compound & symmetry & theory & N(E) within ~0.2 eV of EF [states/eV per atom] \\
\hline
intermetallic V3Mo3RhGa & R3 & MGGAC & 1.173 \\